Calculated properties

## GaPa3N6 in Cmc21
r²SCANh results
net magnetization: 0.00 μB/atom

## SnGa3CdP5 in #1
r²SCAN+rVV10 results
atomic volume: 22.0 Å^3/atom

## ZnAg2SiTe4 in #82, temperature: 600, bands: hse06, carriers: electrons, doping: 19
phonons at Γ and the response to a field (r²SCAN) results
static dielectric constant εs (AMSET input): 11.3
effective polar-optical-phonon (POP) energy: 21 meV

## Al2OsRe2 in #139
DFT-r2SCAN results
atomic volume: 14.0 Å^3/atom

## PtAs2 in Pa-3
r²SCAN's bands fitted to HSE06's (with spin-orbit coupling) results
bandgap of the input band structure (HSE06 with spin-orbit coupling, negative if the bands overlap): 0.64 eV

## TiCuGdLaO6 in #4
r²SCAN+U results
decomposition energy (negative if stable): 29 meV/atom

## Ga2ZnSiSb4 in #82, temperature: 300
Boltzmann equation in r²SCAN+rVV10 results
mean phonon thermal conductivity κph at 300 K calculated using r2SCAN with van der Waals corrections: 23.4 W/m-K
lattice contribution to the thermal conductivity along the least conducting axis at 300 K, calculated by solving the BTE with the r²SCAN functional: 21.80 W/m-K
max/min LTC anisotropy at 300 K (DFT-r2SCAN + BTE): 1.11
average relative linewidth ⟨Γ/ω⟩ at 300 K from the r2SCAN phonon Boltzmann equation: 0.54 %
r2SCAN BTE coherent share of κ_lat at 300 K: 0.35 %

## SnGa2GeO7 in #2
r²SCAN with the gap of HSE06, with independent particles results
maximum principal long-wavelength index of refraction: 1.95
oscillator energy in the single-oscillator model of refractive index dispersion: 10.7 eV

## Ti2Tl2O7 in #12
DFT-r2SCAN results
enthalpy of formation: -2.12 eV per atom

## Bi3BaO4SeI in #129, gap: HSE06
r²SCAN with the gap of HSE06, with independent particles results
layer thickness d (OD = 3, λ = 193 nm): 62 nm
193 nm refractive index (RI) of the film: 1.85
k_film(193 nm): 1.73

## CrIO6Se in #143
r²SCAN+U results
max. atomic moment: 2.47 μB
volume magnetization μ0M: 0.28 T
ferromagnetic stabilization energy relative to the lowest competing magnetic order: 1 meV per magnetic atom

## TiCs2Te3(110) slab in #63
r²SCAN+rVV10 results
remark: perhaps lowered by a distortion
surface energy σ: 0.27 J m-2